Computed values

formula, case, method, remark, ¹¹⁵In nuclear quadrupole coupling constant (C_Q) [MHz], asymmetry ηQ of the quadrupole coupling tensor
glassy InGaZnO4, "In atom (bonded to 5 O; 3.65 Å from the defect) at an O vacancy (charge 0; the missing O was bonded to 1 In, 1 Ga and 2 Zn; nearest metals In at 1.7 Å, Zn at 1.9 Å, Zn at 2.1 Å, Ga at 2.6 Å and In at 3.3 Å)", r2SCAN, "such values missed their lab check, which had only other elements; a learned potential made the glass", 172, 0.76